DFT results

Q: What does LAK on r2SCAN geometries give for an O atom (neighbours Ga at 1.75 Å (which has 3 O), Zn at 1.98 Å (5 O), Zn at 2.01 Å (4 O); 3.06 Å from the defect) at an O vacancy (charge +2; the missing O was bonded to 2 Ga and 1 Zn; nearest metals Ga at 2.3 Å, Ga at 2.8 Å, Zn at 3.4 Å and In at 4.0 Å) in underdense amorphous InGaZnO4 of density 5.24 g/cm³ (remark: such values missed their lab check; a learned potential made the glass)?
A: The quadrupole coupling C_Q of ¹⁷O is -5.23 MHz and the field-gradient asymmetry η is 0.75.